First-principles data

tetragonal PdAg2Cu (I4/mmm, tetragonal) was studied in r2SCAN (remark: without LO-TO splitting), where its highest phonon wavenumber at q = 0 (without LO–TO splitting) equals 199 cm⁻¹.
Within r2SCAN, cubic AuHf3 (Pm-3n, cubic) is found to have a mean density of states in a window of roughly ±0.2 eV centred on E_F of 0.841 states/eV per atom.
tetragonal ordered Mg0.6Zn0.4Se (I-4m2, tetragonal) was studied in PET-MAD-S 1.6 (machine-learned potential), where its polycrystalline shear modulus in the Voigt-Reuss-Hill approximation equals 21.35 GPa, its E_VRH equals 56.33 GPa, its elastic constant C11 equals 87.99 GPa, its elastic constant C12 equals 23.87 GPa, its elastic constant C13 equals 43.04 GPa and its elastic constant C33 equals 72.41 GPa.
monoclinic magnesium metavanadate (C2/m, monoclinic) was studied in HSE06, where its computed bandgap equals 4.10 eV.
Within HSE12+SOC, rhombohedral Lu2OSeF2 (R-3m, rhombohedral) ((11-20) plane strained biaxially by +2%) is found to have a computed minimum vertical band gap of 3.748 eV.
Within HISS, tetragonal lithium aluminium oxide (I-42d, tetragonal) (remark: without LO-TO splitting) is found to have a highest phonon wavenumber at q = 0 (without LO–TO splitting) of 790 cm⁻¹.
GaAlB2P4 (Pm) (-2.4% biaxial strain in the (100) plane) was studied in BLYP (remark: without LO-TO splitting), where its highest phonon wavenumber at q = 0 (without LO–TO splitting) equals 715 cm⁻¹.
Within rVV10, rhombohedral LaBr2I (R-3m, rhombohedral) is found to have a ΔH_f of -2.03 eV per atom.
Within HISS+SOC, L12 Ir3Ti is found to have a mean density of states in a window of roughly ±0.2 eV centred on E_F of 0.444 states/eV per atom and an average band velocity magnitude at E_F of 5.524 10⁵ m/s.
Within HSE06, cubic Al4Ni3Rh (Im-3m, cubic) is found to have a computed bandgap of 0.00 eV.
Within MS-PBEl, orthorhombic AgCd3 (Cmmm, orthorhombic) is found to have a mean density of states in a window of roughly ±0.4 eV centred on E_F of 0.302 states/eV per atom.
Within PBEsol, tetragonal ordered KLiS0.5Se0.5 (P4mm, tetragonal) is found to have a ΔH_f of -1.24 eV per atom.
In4PAs2Sb (P-4m2) was studied in GFN1-xTB (tight binding), where its average volume per atom equals 29.2 Å^3/atom.
Within HSE06, orthorhombic Al2InPAs2 (Imm2, orthorhombic) (under an applied pressure of 2 GPa) is found to have a computed minimum vertical band gap of 2.539 eV.
monoclinic AgScSSe (Cm, monoclinic) (-3% biaxial (010) strain at constant perpendicular cell length) was studied in optPBE-vdW, where its E_strained − E_unstrained equals 18.58 meV atom⁻¹ and its average in-plane stress (tensile positive) equals -4.878 GPa.
rhombohedral Rh3Sc2Mg2 (R-3m, rhombohedral) was studied in PBEsol, where its resistivity ρ at 300 K equals 11.8 uOhm cm.
Pt4Al3GaGe4 (P-43m) was studied in r2SCAN (remark: doubtful), where its mean density of states in a window of roughly ±0.4 eV centred on E_F equals 0.291 states/eV per atom.
Pb2SiGe3 (Cm) (on the lattice of Sn2SiGe3) was studied in r2SCAN (remark: without LO-TO splitting), where its highest phonon wavenumber at q = 0 (without LO–TO splitting) equals 397 cm⁻¹.
orthorhombic ZnCaO2 (Pnma, orthorhombic) was studied in PET-OMAD-S (machine-learned potential), where its average volume per atom equals 11.7 Å^3/atom.
InAl4AsSb4 (R3m) (-0.75% uniaxial strain along [11-20]) was studied in CHGNet 0.3.0 (machine-learned potential), where its E_strained − E_unstrained equals 0.082 meV atom⁻¹ and its stress along the uniaxial loading direction (positive for tension) equals -0.119 GPa.
Within LDA, trigonal Ga2AlCo3 (P-3m1, trigonal) (remark: doubtful: it includes the strain energy of another functional's geometry) is found to have a ΔH_f of -0.48 eV per atom.
tetragonal GaAuZr2 (I4/mmm, tetragonal) was studied in PBEsol, where its incompressibility equals 131 GPa.
Within HSE06, tetragonal ZnCu6Pd (P4/mmm, tetragonal) is found to have a computed bandgap of 0.00 eV.
Within mBEEF, orthorhombic CoHf2N (Cmcm, orthorhombic) (remark: doubtful: it includes the strain energy of another functional's geometry) is found to have a ΔH_f of -0.97 eV per atom.
Hf4ON (Cmmm) was studied in rev-vdW-DF2 (remark: doubtful: it includes the strain energy of another functional's geometry), where its ΔH_f equals -1.62 eV per atom.
RbAlS2 (Ama2) was studied in PBEsol, where its ΔH_f equals -1.30 eV per atom.
orthorhombic ordered Ge0.5Si0.5O2 (Cmmm, orthorhombic) (+3% shear deformation between [001] and [100]) was studied in vdW-DF-cx, where its E_strained − E_unstrained equals 5.121 meV atom⁻¹ and its shear stress component equals 6.180 GPa.
La2AgAuIn2Ga4 (C2) (+1.6% biaxial strain in the (001) plane, other dimensions held) was studied in r2SCAN (remark: without LO-TO splitting), where its highest phonon wavenumber at q = 0 (without LO–TO splitting) equals 208 cm⁻¹.
triclinic GaHgBr4 (P-1, triclinic) (under an applied pressure of 3 GPa) was studied in r2SCAN+D3(BJ), where its largest Hg–ligand distance in the first coordination shell equals 2.636 angstrom and its ΔV/V_0 equals -13.44 %.
Within r2SCAN, tetragonal ordered Mg0.5Zn0.5Se (P-4m2, tetragonal) ((001) plane strained biaxially by +1.5%) is found to have an average volume per atom of 24.7 Å^3/atom.
chalcopyrite CuBS2 ((110) plane strained biaxially by +2%) was studied in LDA, where its average volume per atom equals 13.9 Å^3/atom.
tetragonal Ga2Mn2Y (I4/mmm, tetragonal) was studied in BEEF-vdW (remark: not the ground state), where its mean density of states in a window of roughly ±0.2 eV centred on E_F equals 0.922 states/eV per atom, its near-E_F spin polarization equals -41.18 % and its maximum local spin moment equals 2.809 Bohr magnetons.